With HSE06 on r2SCAN geometries, we obtain for an O atom (bonded to 2 Ga; 3.78 Å from the defect) at an O vacancy (charge 0; the missing O was bonded to 2 In, 1 Ga and 1 Zn; nearest metals Zn at 1.7 Å, Ga at 1.7 Å, In at 2.6 Å, In at 3.0 Å and In at 3.7 Å) in amorphous In-Ga-Zn-O (In:Ga:Zn = 3:2:1) (remark: such values missed their lab check; a learned potential made the glass) an oxygen-17 quadrupolar coupling C_Q of 5.27 MHz.
With PBEsol on rescaled r2SCAN geometries, we obtain for an unsupported nanowire of diameter 1.56 nm with its axis along [100], made of gold (Au) (space group Fm-3m) (45 atoms/cell) (remark: this method missed its lab check on elements' work functions) a workfunction ϕ of 5.10 eV.